At the harmonic transition-state theory on RPBE//rev-vdW-DF2 level, the cleavage of adsorbed N2H4 into 2 surface-bound NH2 fragments on the (0001) surface of ruthenium already carrying 2.5 acetylacetonate groups per square nanometer (1.59 nm² cell, acac: acetylacetonate) (remark: any barrier to entering the layer is left out) shows a log10 of the reaction probability per collision from the gas (300 °C, if the layer doesn't block it) of -1.3.
At the harmonic transition-state theory on r²SCAN+rVV10//rev-vdW-DF2 level, the decomposition of surface-bound MoF5 to surface-bound MoF4 and F on Mo(110) with 23.2 coadsorbed B atoms per nm² (A = 1.12 nm²) (remark: the same calculation in rev-vdW-DF2 missed its lab check on clean surfaces' barriers; the saddle has no imaginary mode on a rigid slab) shows a log10 of the reaction probability per collision from the gas (300 °C) of 0.0.
At the harmonic transition-state theory on rev-vdW-DF2 level, the reaction Rh(cod)(Cp)* → Rh(cyclo[CH2CH2CHCHCH2CHCHCH])(Cp)* + H* on Rh(111) precovered with 5.1 O per nm² (1.57 nm² cell, cod: 1,5-cyclooctadiene) (remark: this method missed its lab check on clean surfaces' barriers; any barrier to entering the layer is left out; may be too fast, as any rise to the separated fragments isn't counted) shows a log10 of the reaction probability per collision from the gas (300 °C, if the layer doesn't block it) of 0.0.
At the harmonic transition-state theory on optB88-vdW//rev-vdW-DF2 level, the reaction (CH3)3CNH2* → CH3C(CH2)(CH3)NH2* + H* on Ir(111) precovered with 11.6 F per nm² (1.03 nm² cell) (remark: the same calculation in rev-vdW-DF2 missed its lab check on clean surfaces' barriers; any barrier to entering the layer is left out; may be too fast, as any rise to the separated fragments isn't counted) shows a log10 of the reaction probability per collision from the gas (300 °C, if the layer doesn't block it) of 0.0.